First-principles data

Task: estimate the MS-PBEl result for Au substituting for Rh in Mg4RhCu3 (space group P4/mmm) (1 in 4) (remark: doubtful: it includes the strain energy of another functional's geometry).
Answer: substitution energy -0.45 eV

Task: estimate the GGA-PBEsol result for SrCaY4S8 (space group R3m).
Answer: calculated widest gap near the Fermi level 2.319 eV and calculated gap between filled and empty levels 2.319 eV

Task: estimate the r²SCAN result for substitutional In on the Al site (next to 4 Al and 8 Ta) in Ta5Al3 (space group Cmmm) (sublattice concentration 1/12).
Answer: lattice constant a 8.598 Å, lattice constant b 8.729 Å, lattice constant c 3.665 Å, mean distance from the doped site to its 12 nearest neighbours 2.944 Å and change in volume per atom 1.048 %

Task: estimate the r²SCAN+D3(BJ) result for a neutral Ga interstitial in In6GaN2As5 (space group R3m) (42-atom cell).
Answer: density of states within about 0.4 eV of the Fermi level 0.097 states/eV per atom

Task: estimate the GGA-PBEsol result for a neutral missing Ca atom in Ca2NI (space group P6_3/mmc) (periodic cell with 32 atoms) (remark: doubtful: the moment doesn't fit the electron count, so bands are partly filled on this k-mesh).
Answer: calculated widest gap near the Fermi level 2.112 eV and calculated gap between filled and empty levels 0.000 eV

Q: What does HSE give for the (101) surface of TaRh (space group P4/mmm) (18.2 Å film)?
A: The work function is 4.47 eV.

Q: What does r²SCAN+D3(BJ) give for neutral antisite Nb on the Ti sublattice in Ti4Nb4Zn (space group I4/mmm) (periodic cell with 27 atoms)?
A: The density of states within about 0.4 eV of the Fermi level is 1.133 states/eV per atom.

Task: estimate the GGA-PBEsol result for Cs2GeBr4ClI (space group I4mm).
Answer: volume 34.6 Å³/atom

Task: estimate the r²SCAN+D3(BJ)-ATM result for substitutional Ca on the Sr site in Sr2WAgO6 (space group C2/m) (sublattice concentration 1/6).
Answer: substitution energy 0.11 eV

Q: What does GGA-PBEsol give for Au3Sn2Ge2 (space group C2/m)?
A: The density of states within about 0.2 eV of the Fermi level is 0.329 states/eV per atom.

Q: What does GGA-PBEsol give for a neutral missing Al atom in ZrPtCuAl (space group F-43m) (periodic cell with 32 atoms)?
A: The density of states within about 0.4 eV of the Fermi level is 0.478 states/eV per atom.

Task: estimate the DFT-LDA result for a (11-20)-oriented surface of MoRhCo2 (space group P3m1) (slab thickness = 5.3 Å).
Answer: density of states within about 0.2 eV of the Fermi level 1.406 states/eV per atom, spin polarisation near the Fermi level -35.74 % and largest spin moment on one atom 1.880 μB

Task: estimate the r²SCAN result for Ge substituting for Ga (site 3 of 5) in InGa5As4Sb2 (space group Pmm2) (1 in 10).
Answer: calculated gap between filled and empty levels 0.000 eV

Q: What does r²SCAN give for a (11-20)-oriented surface of Ti2Ni3Si4 (space group P-3m1) (slab thickness = 3.8 Å)?
A: The surface energy is 1.78 J/m2.

Q: What does r²SCAN give for substitutional Si on the In site (site 1 of 2) in YScIn2N4 (space group P4mm) (sublattice concentration 1/8)?
A: The lattice constant a is 3.313 Å, the lattice constant c is 9.267 Å, the mean distance from the doped site to its 6 nearest neighbours is 2.135 Å and the change in volume per atom is -1.304 %.

Task: estimate the r²SCAN result for RbMn3Cr2S8 (space group C2/m).
Answer: density of states within about 0.4 eV of the Fermi level 0.399 states/eV per atom, spin polarisation near the Fermi level 31.61 % and largest spin moment on one atom 3.631 μB

Task: estimate the r²SCAN result for substitutional Ge on the Sn site (12-fold site) in Y2Sn3Sb (space group I4_1/amd) (sublattice concentration 1/12).
Answer: lattice constant a 4.317 Å, lattice constant c 33.97 Å, mean distance from the doped site to its 12 nearest neighbours 3.403 Å and change in volume per atom -1.196 %

Q: What does r²SCAN give for ordered CdS0.75Se0.25 (space group C2/m)?
A: The lattice constant a is 12.93 Å, the lattice constant b is 3.898 Å and the lattice constant c is 6.756 Å.

Task: estimate the GGA-PBEsol result for Cs2AgCoI4Cl2 (space group C2/m).
Answer: volume 34.4 Å³/atom

Task: estimate the r²SCAN result for a neutral missing Mg atom in BaMg2Au2 (space group I4/mmm) (25 atoms per supercell, pure elements as reference).
Answer: defect formation energy 1.10 eV

Q: What does PBEsol+U give for a (100)-oriented surface of melilite-type Ba2CuGe2O7 (slab thickness = 4.2 Å)?
A: The electron affinity is 3.18 eV.

Q: What does r²SCAN give for a neutral missing Si atom in Li2SrSiO4 (space group I-42m) (periodic cell with 32 atoms)?
A: The net spin moment of the cell is 4 μB and the largest spin moment on one atom is 0.732 μB.

Task: estimate the r²SCAN result for V2Pd (space group Fmmm).
Answer: density of states within about 0.4 eV of the Fermi level 1.489 states/eV per atom

Task: estimate the DFT-LDA result for UNI (space group P4/nmm).
Answer: largest spin moment on one atom 1.785 μB